DFT results

Cd6 S5 Se1 [#8]; r2SCANh (remark: doubtful: it includes the strain energy of another functional's geometry); mixing energy relative to CdSe and CdS in the F-43m structure: 2.413 meV per atom
Cd4SeS3 [P-43m]; DFT (PBE) (remark: doubtful: it includes the strain energy of another functional's geometry); mixing energy relative to CdSe and CdS in the F-43m structure: 4.645 meV per atom